{"formula": "elementary step N2H4* + * → NH2NH* + H* on Ru(0001)", "xc": "optB88-vdW//rev-vdW-DF2", "remark": "not checked against measurements", "ΔE of reaction with adsorbates at infinite separation [eV]": -0.68}